compound & symmetry & system & theory & remark & result \\
\hline
yttrium zirconium phosphide (Y2ZrP3) & Fmmm & - & DFT-PBEsol & doubtful: it relaxed to a cell whose proportions differ from the given one's by over 8% & DOS near EF (about ±0.4 eV) 0.274 states/eV per atom \\
La6TlIn3 intermetallic & Pmm2 & - & DFT-PBEsol & - & DOS near EF (about ±0.4 eV) 1.008 states/eV per atom; maximum zone-centre phonon frequency ω_max of the modelled cell 149.6 cm^-1; alloy formation enthalpy from the Immm parent compounds La3In2 and La3Tl2 0.389 meV/atom \\
tantalum cobalt germanide (Ta4CoGe) & I422 & - & DFT-PBEsol & - & DOS near EF (about ±0.4 eV) 0.830 states/eV per atom; maximum zone-centre phonon frequency ω_max of the modelled cell 290.1 cm^-1 \\
Ba3Rh6Zn2Cd intermetallic & C2/m & - & r2SCAN+SOC & - & DOS near EF (about ±0.4 eV) 0.689 states/eV per atom \\
Bi2GaIn5P4 & P3m1 & - & DFT (LDA) & - & DOS near EF (about ±0.4 eV) 0.152 states/eV per atom \\
gadolinium lanthanum oxide (GdLaO2) & C2/m & - & DFT-HSE06 & - & DOS near EF (about ±0.4 eV) 0.224 states/eV per atom; spin polarization P close to the Fermi level 10.35 %; highest spin moment of any atom 6.960 μ_B \\
TiRhCo2 intermetallic & P4/mmm & - & DFT-HSE06 & - & DOS near EF (about ±0.4 eV) 0.539 states/eV per atom \\
titanium rhenium tin sulfide (TiReSn2S8) & C2/m & on the lattice of ZrReSn2S8 & DFT-PBEsol & - & DOS near EF (about ±0.4 eV) 0.499 states/eV per atom \\
calcium indium bismuth antimonide (CaIn4BiSb) & Cm & - & DFT-PBEsol & - & DOS near EF (about ±0.4 eV) 0.483 states/eV per atom; polycrystalline shear modulus in the Voigt-Reuss-Hill approximation 8.34 GPa; modulus of elasticity (Hill average) 23.47 GPa; maximum zone-centre phonon frequency ω_max of the modelled cell 164.4 cm^-1; alloy formation enthalpy from the C2/m parent compounds CaIn4Bi2 and CaIn4Sb2 2.972 meV/atom; polycrystalline Poisson's ratio ν (Hill average) 0.406 \\
Ti2VBi intermetallic & P4/mmm & - & r2SCAN+SOC & - & DOS near EF (about ±0.4 eV) 0.877 states/eV per atom \\
In4Sb3As & Pm-3m & - & SCAN+rVV10 & - & DOS near EF (about ±0.4 eV) 0.540 states/eV per atom \\
barium nickel germanide (Ba2NiGe) & Cm & - & BEEF-vdW & - & DOS near EF (about ±0.4 eV) 0.836 states/eV per atom \\
calcium yttrium scandium selenide (Ca4YScSe6) & C2/m & - & DFT-PBEsol & - & DOS near EF (about ±0.4 eV) 0.357 states/eV per atom \\
zirconium niobium rhenium sulfide (ZrNb2ReS8) & P3m1 & - & r2SCAN+SOC & doubtful: the cells may be in different spin or electronic states, so their differences needn't come from the stated change & DOS near EF (about ±0.4 eV) 0.574 states/eV per atom; highest spin moment of any atom 0.336 μ_B \\
Re2CoSn3 intermetallic & Cmmm & - & DFT-PBEsol & - & DOS near EF (about ±0.4 eV) 0.937 states/eV per atom \\
lanthanum tin oxide (LaSnO) & P4/nmm & - & rev-vdW-DF2 & doubtful & DOS near EF (about ±0.4 eV) 0.328 states/eV per atom \\
zirconium platinum iridium silicide (Zr2PtIrSi2) & Pmn21 & - & DFT-PBEsol & - & DOS near EF (about ±0.4 eV) 0.487 states/eV per atom; polycrystalline shear modulus in the Voigt-Reuss-Hill approximation 116.2 GPa; modulus of elasticity (Hill average) 294.5 GPa; polycrystalline Poisson's ratio ν (Hill average) 0.267; longitudinal sound velocity vl (polycrystalline) 5.793 km s⁻¹; vt (polycrystal) 3.268 km s⁻¹ \\
SnPb3 intermetallic & R3m & - & DFT-PBEsol & - & DOS near EF (about ±0.4 eV) 0.254 states/eV per atom; maximum zone-centre phonon frequency ω_max of the modelled cell 140.6 cm^-1 \\
scandium hafnium germanide (ScHfGe4) & Pm & - & DFT-PBEsol & - & DOS near EF (about ±0.4 eV) 0.296 states/eV per atom \\
Mg4NiRh intermetallic & P2/m & - & r2SCAN+rVV10 & - & DOS near EF (about ±0.4 eV) 0.364 states/eV per atom; alloy formation enthalpy from the I4/mmm parent compounds Mg2Rh and Mg2Ni -3.168 meV/atom \\
Ti3GaC2 & P63/mmc & - & WC & - & DOS near EF (about ±0.4 eV) 0.299 states/eV per atom \\
Ti3V3C4Si2 & P3m1 & on the lattice of Ti3Ta3C4Si2 & DFT (LDA) & - & DOS near EF (about ±0.4 eV) 0.518 states/eV per atom \\
TiNb2Al9 intermetallic & Fmmm & at 7.5 GPa & r2SCAN+SOC & - & DOS near EF (about ±0.4 eV) 0.257 states/eV per atom \\
CrMo2Co6Zn3 & Cmmm & on the lattice of CrMo2Ir6Zn3 & DFT-r2SCAN & - & DOS near EF (about ±0.4 eV) 1.017 states/eV per atom \\